compound, symmetry, system, functional, remark, result
AgBiBr6Na2, No. 146, -, TASK, -, mean electron effective mass 0.76 m_e
PdPtGe, P4/nmm, -, PBEsol+DMFT, -, calculated band gap 0.00 eV
H2SSr2, No. 139, lattice fixed to that of Ba2SH2, DFT-HSE06, -, mean distance to the nearest neighbour 2.737 Å; mean distance from the Sr site to its 4 nearest neighbours 2.563 Å
LuTlS2, R-3m, -, DFT (LDA), doubtful: it includes the strain energy of another functional's geometry, formation energy -1.51 eV/atom